{"formula": "W at the Σ5 (210)[001] symmetric tilt grain boundary in bcc Mo", "case": "1.13 solute atoms per nm²", "xc": "DFT (PBEsol)", "remark": "the same calculation in r2SCAN missed its lab check; the solute's site lies off the boundary plane", "lowest segregation energy E_seg,min with respect to the most stable solute site in bulk Mo (negative if bound) [eV]": -0.01}